DFT results

Crystal & Space group & System & Method & Remark & Result \\
\hline
YAl$_3$N$_4$ & Cm & point defect Sr$_\text{Y}$, chemically ordered alloy & DD-RSH-CAM & - & minimum Sr–N interatomic distance in charge state +3 2.22 Å; magnitude of the Sr displacement from its lattice site for defect charge +3 0.28 Å; minimum Sr–N interatomic distance in charge state +1 2.24 Å; magnitude of the Sr displacement from its lattice site for defect charge +1 0.19 Å; minimum Sr–N interatomic distance in charge state 0 2.25 Å; magnitude of the Sr displacement from its lattice site for defect charge 0 0.16 Å \\
ordered Sc$_{0.125}$Al$_{0.875}$N & Cm & point defect Sr$_\text{Sc}$, chemically ordered alloy & DD-RSH-CAM & this charge state isn't settled & minimum Sr–N interatomic distance in charge state +2 2.28 Å; magnitude of the Sr displacement from its lattice site for defect charge +2 0.09 Å; minimum Sr–N interatomic distance in charge state +1 2.25 Å; magnitude of the Sr displacement from its lattice site for defect charge +1 0.15 Å; minimum Sr–N interatomic distance in charge state 0 2.26 Å; magnitude of the Sr displacement from its lattice site for defect charge 0 0.16 Å \\